## Zr6RhSn in Pm-3, neutral Zr-on-Sn antisite, 32-atom cell
HISS results
average DOS within approximately ±0.4 eV of the Fermi level: 0.912 states/eV per atom

## PdNi4 in C2/m
PET-OMat-S (machine-learned potential) results
remark: without LO-TO splitting
highest Γ-point phonon frequency: 261 cm⁻¹

## Sn4S6SeTe in R3m, neutral vacant S site (site 2 of 2), 24-atom cell, from the pure elements
PET-MAD-S 1.6 (machine-learned potential) results
formation enthalpy: 1.71 eV

## Ba2Cu3BiO6 in P4/mmm
PBEsol results
wavenumber of the lowest-lying optical phonon at the Brillouin zone centre (negative if imaginary): 50.20 cm⁻¹